Fe2LaGe2 (#139) / GGA-PBE / magnetic moment 0.00 μ_B/atom
molybdenum ditelluride (#166) / r2SCAN+rVV10 / magnetic moment 0.00 μ_B/atom
CsK2CuO2 (P42/m) / r²SCAN / magnetic moment 0.00 μ_B/atom
ZnYSi (#119) / r²SCAN / magnetic moment 0.00 μ_B/atom